Calculated properties

Q: What does PET-OMAD-S (machine-learned potential) give for ordered Sn0.875Ge0.125 [P-43m]?
A: The mean atomic volume is 33.2 Å³/atom.